Computed values

Q: What does r2SCAN+D3(BJ) give for orthorhombic CH2ClI in #33 (pressurized to 4 GPa) (remark: without LO-TO splitting)?
A: The highest zone-center phonon is 3223 cm⁻¹.

Q: What does PBEsol+DMFT give for monoclinic Li2CrBr4 in #12 ((010) plane strained biaxially by +1.6%, remaining dimensions unchanged)?
A: The largest lasting moment of a d shell in the paramagnet is 3.995 μB and the largest instantaneous moment of a d shell is 4.050 μB.